{"compound": "monoclinic K4(B3H8)2(B12H12)", "space_group": "No. 12", "method": "DFT-r2SCAN", "calculated energy band gap [eV]": 5.8}
{"compound": "trigonal Ga2SeS", "space_group": "No. 164", "method": "DFT-HSE06", "calculated energy band gap [eV]": 2.1}
{"compound": "RbNa(NO3)2", "space_group": "Cm", "method": "DFT-HSE06", "calculated energy band gap [eV]": 5.0}
{"compound": "triclinic MnVF6", "space_group": "No. 2", "method": "r²SCAN+U", "calculated energy band gap [eV]": 1.0}
{"compound": "rhombohedral Li3CaVN3", "space_group": "No. 148", "method": "DFT-HSE06", "calculated energy band gap [eV]": 3.6}
{"compound": "tetragonal ZrO2 (zirconia)", "space_group": "No. 85", "measured": "ZrO2 (phase not stated): band gap 5.8 eV (indirect)", "method": "DFT-HSE06", "calculated energy band gap [eV]": 5.0}
{"compound": "orthorhombic La2AgRuO6", "space_group": "No. 58", "method": "DFT-r2SCAN", "calculated energy band gap [eV]": 1.3}
{"compound": "tetragonal Zr(IO3)4", "space_group": "No. 85", "method": "DFT-HSE06", "calculated energy band gap [eV]": 4.8}
{"compound": "hexagonal LiCaBi", "space_group": "No. 189", "method": "DFT-HSE06", "calculated energy band gap [eV]": 1.2}
{"compound": "tetragonal CsNaIBr", "space_group": "No. 129", "method": "DFT-HSE06", "calculated energy band gap [eV]": 4.8}
{"compound": "La2Cu2SeS3", "space_group": "P21", "system": "no spin", "method": "DFT-PBE", "calculated energy band gap [eV]": 1.0}
{"compound": "orthorhombic Sb2Si2O7", "space_group": "No. 44", "method": "DFT-HSE06", "calculated energy band gap [eV]": 5.5}